First-principles data

As dangling-bond centre with one As, one Ga and one In neighbour near the interface of Al₂O₃ and As-terminated In₀.₅Ga₀.₅As(001), 1.4 Å into the In0.5Ga0.5As from interface 2, the lower As-terminated (001) face of In0.5Ga0.5As against Al2O3, total charge 0, reaction: among the atoms of As• + HF, a step that breaks As-H and forms As-H / LC-ωPBE (remark: one path at one site in one model; the dangling bond's spin starts on another atom; the products have a lower arrangement; not checked against measurements) / relative energy of the final state (zero: separated neutral dangling bond and HF gas molecule): -1.66 eV